When CO2 adsorbed on Si0.5Ge0.5(100)-(2×1), with one H on each dimer atom (coverage 0.82 per nm², intact) is calculated with r²SCAN+rVV10 (remark: one random arrangement of the alloy), the surface deformation energy is 0.00 eV, the E(adsorbate in adsorbed geometry) − E(relaxed free adsorbate) is 0.00 eV, the interaction energy of the deformed adsorbate and surface is -0.19 eV, the nonlocal correlation contribution to the adsorption energy (dispersion) is -0.12 eV, the zero-point vibrational energy difference upon adsorption is 0.01 eV and the highest harmonic ν̃ of the adsorbate is 2404 1/cm.